Computed values

We ran GGA-PBEsol on ordered Mg0.25Zn0.75O in Cm, no. 8 (-0.5% uniaxial strain along [001]) and found that its atomic volume is 11.8 Å³ per atom.